Cu$_{\mathrm{S}}$ (site 1 of 3) in hafnium sulfide HfS$_3$ (P2$_1$/m) (sublattice concentration 1/24) was studied in PET-OMat-S+D3(BJ) (machine-learned potential), where its substitution energy equals 1.06 eV.
O$_{\mathrm{N}}$ (next to 6 Hf) in ordered Hf$_{0.5}$Zr$_{0.25}$Ti$_{0.25}$N (P3m1) (sublattice concentration 1/16) was studied in r2SCAN, where its substitution energy equals -1.59 eV.
Within PBEsol, Zn$_{\mathrm{Mg}}$ in CaTi2O4-type MgAl$_2$O$_4$ (sublattice concentration 1/6) is found to have a substitution energy of 2.96 eV.
Rh$_{\mathrm{V}}$ in A15 V$_3$Au (Pm$\bar{3}$n) (sublattice concentration 1/24) was studied in r2SCAN, where its substitution energy equals -0.56 eV.
Pt$_{\mathrm{Si}}$ in orthorhombic SiSe$_2$ (Ibam) (sublattice concentration 1/12) was studied in PBEsol (remark: doubtful: it includes the strain energy of another functional's geometry), where its substitution energy equals 2.20 eV.
Within r2SCAN+rVV10, I$_{\mathrm{Se}}$ (next to 3 Nb) in NbMoS$_2$Se$_2$ (P3m1) (sublattice concentration 1/8) (remark: doubtful: it includes the strain energy of another functional's geometry) is found to have a substitution energy of 0.02 eV.
F$_{\mathrm{C}}$ (next to 2 Ta and 4 Ti) in tantalum titanium carbide TaTi$_4$C$_5$ (I4/m) (sublattice concentration 1/15) was studied in PBEsol, where its substitution energy equals -2.42 eV.
Au substituting for Pd in LaPdGa2Al4 (P4/mmm) (1 in 4) was studied in OFR2 (remark: doubtful: it includes the strain energy of another functional's geometry), where its substitution energy equals 0.90 eV.
Within PBEsol, I$_{\mathrm{Se}}$ in titanium selenide TiSe (P$\bar{6}$m2) (sublattice concentration 1/18) is found to have a substitution energy of 2.21 eV.
Al substituting for Sn in SnSiC2 (R3m) (1 in 7) was studied in PBEsol+D3(BJ) (remark: doubtful: it includes the strain energy of another functional's geometry), where its substitution energy equals -1.60 eV.
Within PET-OMAD-S (machine-learned potential), Rh$_{\mathrm{Al}}$ in Cr3Si-type Nb$_3$Al (sublattice concentration 1/8) is found to have a substitution energy of -0.37 eV.
Ni$_{\mathrm{Si}}$ in Lu$_2$Si$_2$O$_7$ (C2/m) (sublattice concentration 1/6) was studied in HSE06, where its substitution energy equals 8.93 eV.